| compound | symmetry | theory | formation energy [eV/atom] |
|---|---|---|---|
| CaLuSeS | R3m | PET-MAD-S 1.6 (machine-learned potential) | -2.15 |